First-principles data

r2SCAN meta-GGA run on CdNa2GeO4 (I-42m, #121) finished: ΔH_f = -1.74 eV atom⁻¹
r2SCAN+rVV10 run on CsAuAs2 (C2/m) finished: G = 13 GPa, Young's modulus E = 34 GPa
r2SCAN meta-GGA run on KGaSnSe4 (P2) finished: D_calc = 4.11 g cm⁻³, atomisation energy per atom = 3.23 eV atom⁻¹; vs experiment: KGaSnSe4 (β, monoclinic): density = 4.218 g/cm³ (composition K0.996Ga1.038Sn0.963Se4, X-ray density)
rev-vdW-DF2 run on AuAgCl4 (I4/m, #87) finished: ΔH_f = -0.40 eV atom⁻¹
r2SCAN meta-GGA run on CaScSiB7 (Pmc21) finished: G = 90.6 GPa, Young's modulus E = 226 GPa
DFT (HSE06) run on NiCO3 (R-3c, #167) finished: HSE06 starting-point band gap for G0W0 = 5.40 eV
r2SCAN meta-GGA run on CoLi2OS (P4/mmm, #123) finished: D_calc = 3.58 g cm⁻³, formation energy ΔE_cp relative to the most competing phases = 95 meV/atom, atomisation energy per atom = 4.07 eV atom⁻¹
r2SCAN meta-GGA run on ReTiLaKO6 (P4_2/mmc, #131) finished: net spin moment = 0.00 μB/atom
HSE06 hybrid DFT run on Na3Al2(PO4)3 (Cc) finished: volume per atom = 11.1 Å^3/atom
r2SCAN+rVV10 run on CdHgTe2 (Pmc2_1, #26) finished: calculated VBM–CBM gap = 0.36 eV
r2SCAN+rVV10 run on V4Cs2O11 (Pmm2, #25) finished: volume per atom = 16.6 Å^3/atom
HSE06 hybrid DFT run on FeAg2Cl4 (Cmmm, #65) finished: calculated VBM–CBM gap = 2.91 eV
r2SCAN+rVV10 run on VTl2Br2Cl4 (Fmmm, #69) finished: calculated E_g^dir = 0.59 eV
r2SCAN meta-GGA run on PdAu2Bi3 (Cmcm) finished: bulk elastic modulus = 83 GPa
r2SCAN meta-GGA run on AgSH (Aem2, #39) finished: ΔH_f = -0.15 eV atom⁻¹
r2SCANh run on Li2ZrN2 (P-3m1) finished: volume per atom = 10.1 Å^3/atom